At the GW (G0W0@PBE) level, HfTiO4 in I-4m2 (-2.4% biaxial strain in the (001) plane) shows a calculated lowest direct band-gap energy E_dir of 4.467 eV.
According to PBE+D3(BJ), ordered Zn0.5Hg0.5S0.75Se0.25 in Pmm2, #25 (under uniaxial strain of +1.6% in the [100] direction, other dimensions fixed) has a calculated lowest direct band-gap energy E_dir of 0.217 eV.
According to hybrid DFT (HSE06), ordered Na0.5Li0.5VO3 in C2/c, #15 (under biaxial strain of +2% in the (001) plane) has a calculated lowest direct band-gap energy E_dir of 4.698 eV.
According to DFT (LDA), As2LuPZn3 in P-6m2, #187 (under uniaxial strain of +1% in the [0001] direction, other dimensions fixed) has a calculated lowest direct band-gap energy E_dir of 0.707 eV.